DFT results

Formula  Symmetry  Case  Method  Remark  Computed bandgap energy [eV]  experimental value
TiZrSnSe6  R3  on the lattice of HfZrSnSe6  DFT-r2SCAN  doubtful: the gap is so narrow that the bands may be crossed or inverted  0.13  -
Ag3In2GaO6  No. 12  -  DFT-PBEsol  -  0.35  -
Rb2NaIrCl6  No. 87  -  DFT-PBEsol  -  1.58  -
CaIr2SiPb  No. 107  -  N12  -  0.00  -
Cs4BaSr3Bi4  I-42m  -  r²SCANh  -  1.46  -
Sc2AlN3  No. 71  at a pressure of 6 GPa  BEEF-vdW  -  0.56  -
Ga2Al3As3Sb2  No. 44  under biaxial strain of +3% in the (001) plane, other dimensions fixed  DFT-HSE06  -  1.17  -
Bi2Sb2S2TeSe3  Cm  -  HSEsol  -  0.78  -
PbGe8Si3  P3m1  +1.5% shear strain between [1-100] and [11-20]  HISS  -  0.15  -
Ca2NbO3  No. 12  -  PBEsol+DMFT  -  0.00  -
AlBNP  No. 156  at a pressure of 20 GPa  mBJ  -  2.05  -
InGaP2  R3m  -  HISS  -  2.10  InGaP2 (phase not stated): band gap = 1.8 eV
Al2PSb  R3m  +2.25% uniaxial strain along [0001]  mBJ  -  0.97  -
TiN  -  -  SCAN  -  0.00  band gap = 0 eV (rock-salt (B1), a metal, no gap)
LiScCuAl  No. 216  -  rev-vdW-DF2  -  0.00  -
Sr2IrH5  I4mm  +2.4% uniaxial strain along [001]  DFT-HSE06  -  1.24  -
ordered Sn0.5Ge0.5O2  No. 65  under biaxial strain of +3% in the (001) plane  evGW@r²SCAN  -  3.31  -
Ta2Ti2CN  No. 156  -  PBEsol+DMFT  -  0.00  -
Ba2CaS3  No. 71  -  DFT-r2SCAN  -  2.58  -
YAg2Zn2  No. 139  under biaxial strain of +2.4% in the (110) plane, other dimensions fixed  HSEsol  -  0.00  -
A15 Mo3Sn  -  -  HISS  -  0.00  -
Li2Ca2SbBi  No. 187  -  PBE0  -  1.49  -
In3GaAlSb5  No. 160  -  DFT (LDA)  -  0.00  -
Sr2RuGaO6  Fm-3m  -  SCAN+rVV10  not the ground state  0.80  -